With r2SCAN+rVV10, we obtain for hexagonal W$_3$MoSe$_4$S$_4$ (P$\bar{6}$m2, no. 187) (evaluated at temperature T = 600 K) a lattice contribution to the thermal conductivity along a within one grain of size 100 nm of 23 W/(m·K), a phonon thermal conductivity in the b direction inside one 100 nm grain of 23 W/(m·K) and a phonon thermal conductivity in the c direction inside one 100 nm grain of 0.27 W/(m·K). With r2SCAN+rVV10 and r2SCAN, we obtain for tetragonal CuGa$_3$As$_2$Te$_2$ (P$\bar{4}$m2, no. 115) an averaged LO-phonon energy E$_{LO}$ of 30 meV.